Within GFN1-xTB (tight binding), Pd (I4/mmm) is found to have an energy relative to hcp of -0.17 meV per atom.